V_N–H complex near the SiO2/polar GaN interface, 1.3 Å from the SiO2/Ga-face GaN(0001) interface (interface 1), on the GaN side by r²SCAN (remark: one site in one model; its depth differs with its charge; this method missed its lab check) → bond length Ga-H (q = +2) 1.517 angstrom, ω_e of the Ga-H stretch, charge state +2 2154 1/cm, anharmonic Ga-H stretch vibration wavenumber, q = +2 2102 1/cm, harmonic Ga-D stretching-mode wavenumber in the +2 charge state 1535 1/cm, anharmonically corrected Ga-D stretch wavenumber for charge state +2 1508 1/cm